{"formula": "MnCoGe", "sg": "P-62m", "case": "(10-10) surface, 5.3 Å film", "xc": "r2SCAN", "density of states within about 0.2 eV of the Fermi energy [states/eV per atom]": 0.272, "spin polarization around the Fermi energy [%]": 32.50, "max. atomic spin moment ms [μB]": 3.942}
{"formula": "SrAu2P", "sg": "I-4m2", "case": "(100) surface, 6.5 Å film", "xc": "BEEF-vdW", "density of states within about 0.2 eV of the Fermi energy [states/eV per atom]": 0.514}
{"formula": "Y4AuCu2Zn(10-10)", "sg": "R-3m, rhombohedral", "case": "5.7 Å thick", "xc": "r2SCAN", "density of states within about 0.2 eV of the Fermi energy [states/eV per atom]": 0.792}
{"formula": "Ba2Sr6Ca(001)", "sg": "C2/m, monoclinic", "case": "11.9 Å thick", "xc": "PBEsol", "density of states within about 0.2 eV of the Fermi energy [states/eV per atom]": 1.554}
{"formula": "Hf2TaS4Se2", "sg": "C2/m", "xc": "SCAN+rVV10", "density of states within about 0.2 eV of the Fermi energy [states/eV per atom]": 0.327}
{"formula": "Ba2AgO4(001)", "sg": "I4/mmm, tetragonal", "case": "6.4 Å thick", "xc": "optB86b-vdW", "remark": "doubtful: the average over energy may be far from the value at the Fermi level itself, and can even change the other way", "density of states within about 0.2 eV of the Fermi energy [states/eV per atom]": 0.578}
{"formula": "Hf3NbAl2C2", "sg": "P3m1, trigonal", "xc": "optB88-vdW", "density of states within about 0.2 eV of the Fermi energy [states/eV per atom]": 0.330}
{"formula": "Sc3RhNi2(110)", "sg": "P4/mmm, tetragonal", "case": "8.9 Å thick", "xc": "HSE06", "density of states within about 0.2 eV of the Fermi energy [states/eV per atom]": 0.467}
{"formula": "Mg2Ni3In(10-10)", "sg": "P63/mmc, hexagonal", "case": "8.8 Å thick", "xc": "r2SCAN", "density of states within about 0.2 eV of the Fermi energy [states/eV per atom]": 0.608}
{"formula": "PtAg3", "sg": "Pm-3m", "case": "(311) surface, 6.0 Å film", "xc": "r2SCAN", "density of states within about 0.2 eV of the Fermi energy [states/eV per atom]": 0.287}
{"formula": "L10 NbIr(101)", "case": "4.6 Å thick", "xc": "PBEsol", "remark": "doubtful: the cells may differ in a second way, such as a distortion that only some of them made, so their differences needn't come from the stated change", "density of states within about 0.2 eV of the Fermi energy [states/eV per atom]": 0.842}
{"formula": "BaIn2Ga", "sg": "Amm2, orthorhombic", "xc": "PBEsol", "remark": "doubtful", "density of states within about 0.2 eV of the Fermi energy [states/eV per atom]": 0.420}
{"formula": "Sc4Zr5(100)", "sg": "I4/mmm, tetragonal", "case": "9.5 Å thick", "xc": "r²SCAN+D3(BJ)+SOC", "density of states within about 0.2 eV of the Fermi energy [states/eV per atom]": 1.370}
{"formula": "Nb5Al3(101)", "sg": "I4/mcm, tetragonal", "case": "9.1 Å thick", "xc": "vdW-DF3-opt2", "density of states within about 0.2 eV of the Fermi energy [states/eV per atom]": 0.976}
{"formula": "Ta2Pd(110)", "sg": "Fmmm, orthorhombic", "case": "13.8 Å thick", "xc": "optB88-vdW", "density of states within about 0.2 eV of the Fermi energy [states/eV per atom]": 0.828}
{"formula": "Co5GeSi4", "sg": "P4/m", "case": "(110) surface, 4.5 Å film", "xc": "PBEsol", "density of states within about 0.2 eV of the Fermi energy [states/eV per atom]": 0.976}